r2SCAN gives the yttrium aluminum silicide Y6AlSi2 (#71) a formation energy of -0.57 eV per atom.

r2SCAN shifted to the HSE06 gap predicts that the rubidium cobalt vanadium selenide RbCoVSe3 (#11) has a refractive index at 589 nm (at 5° from c) of 3.88, a refractive index at 589 nm (along b) of 2.72 and a refractive index at 589 nm (nearly perpendicular to the bc plane) of 2.52.

r2SCAN+U predicts that the chromium niobium molybdenum oxide CrNbMoO6 (#15) has an electron mass (at 15° from the normal to the ab plane) of 1.3 m_e, an electron mass (along b) of 4.1 m_e and an electron mass (at 15° from a) of 5.7 m_e.

r2SCAN gives Mn6CN (#148) a plasma frequency of 2.18 eV, a rms Fermi velocity of 1.71 ×10⁵ m/s, a resistivity times mean free path of 19.8 ×10⁻¹⁶ Ω m², a lowest plasma frequency of 2.15 eV, a highest plasma frequency of 2.24 eV and a resistivity times mean free path along best axis of 19.8 ×10⁻¹⁶ Ω m².

r2SCAN+U predicts that the protactinium plutonium oxide Pa3Pu2O9 (#119) has a theoretical whole band gap of the insulating spin of 4.21 eV.

r2SCAN+rVV10 predicts that C20H20F4N8O10 (#2) has an energy above hull of 218 meV/atom, a cohesive energy of 4.92 eV/atom and a density of 1.80 g/cm³.

r2SCAN+rVV10 gives Ta3MoSeS7 (#160) a states at Fermi level with spin-orbit coupling of 0.49 per eV per atom.

r2SCAN gives the strontium indium fluoride SrIn2F8 (#12) an elastic constant (C46) of -11.9 GPa.

r2SCAN+rVV10 predicts that intermetallic Ca4Au2Bi5 (#10) has a width of hyperbolic range of 0.00 eV and a mean interband ε2 from 800 to 2500 nm of 28.

r2SCAN+rVV10 gives RbLiTcBr6 (P-31c) a quadrupole coupling size (Li) of 0.0099 MHz, a highest NQR line (Li) of 0.005 MHz, a field gradient Vzz (Tc) of -0.043 ×10²¹ V/m², a field gradient's asymmetry (Tc) of 0.22, a quadrupole coupling size (Tc) of 0.133 MHz and a highest NQR line (Tc) of 0.022 MHz.

r2SCAN predicts that the calcium copper phosphide CaCu8P4 (#87) has a field gradient Vzz (Ca) of 0.17 ×10²¹ V/m², a field gradient's asymmetry (Ca) of 0.00, a quadrupole coupling size (Ca) of 0.163 MHz, a highest NQR line (Ca) of 0.035 MHz, a field gradient Vzz (P) of 1.33 ×10²¹ V/m² and a field gradient's asymmetry (P) of 0.43.

r2SCAN gives intermetallic Li5Hg3 (#65) a reflectance (450 nm) of 86 %, a reflectance (550 nm) of 85 %, a reflectance (633 nm) of 83 % and a reflectance (650 nm) of 83 %.

r2SCAN gives the zirconium titanium nitride ZrTi5N6 (#12) a unscreened plasma energy of free electrons of 6.76 eV, a least unscreened plasma energy over polarisations of 6.34 eV, a lowest plasmon of 2.74 eV, a width of clear window above plasmon of 0.00 eV, a plasmonic quality −ε1/ε2 at 633 nm of 3.7 and a sunlight absorbed by an opaque piece of 23 %.

r2SCAN predicts that intermetallic Y7Ru6Sn23 (#164) has a formation energy of -0.48 eV per atom.

r2SCAN gives the samarium manganese silicide SmMnSi (#129) a resistivity times mean free path along worst axis of 162 ×10⁻¹⁶ Ω m².

HSE06 predicts that the potassium vanadium oxide K2V2O5 (#12) has a sizes of the largest moments within atomic spheres (V) of 0.70 μB.